Computed values

In experiments on Bi2Te3 (R-3m), the electron affinity is 5.2 eV. Within HSE06 hybrid DFT, an alpha-bismuth telluride(0001) slab (outermost layer Te, subsurface Bi, from the bulk band edges) is found to have a conduction band minimum below the vacuum level of 4.43 eV.